Computed values

Within HISS, H interstitial in 4:2:3 (In:Ga:Zn) amorphous In-Ga-Zn oxide (168-atom sample no. 2, Fermi level at the conduction band minimum, against ½H2) (remark: a learned potential made the glass; not checked against measurements) is found to have a formation energy at the most stable site in charge state +1 of -1.12 eV, a defect formation energy at the lowest-energy site (q = -1, only the hydride counted for q = -1) of 0.04 eV and an energy of formation at the most favourable site as a hydroxyl group with two neighbouring trapped electrons (charge -1) of 0.04 eV.